orthorhombic ZrWB$_2$ (Amm2) by DFT-r2SCAN → bulk resistivity times mean free path along the axis where the product is largest 31.8 ×10⁻¹⁶ Ω m²